Computed values

formula	space group	method	vF (rms) [10⁵ m/s]	plasma frequency ωp along a [eV]	plasma frequency for light polarized along b [eV]	c-axis plasma energy ħω_p [eV]
orthorhombic PdCa₃	No. 62	r2SCAN meta-GGA	3.84	2.77	2.34	2.85
Zr4PbC3	R-3m	r2SCAN meta-GGA	5.61	4.51	4.51	3.08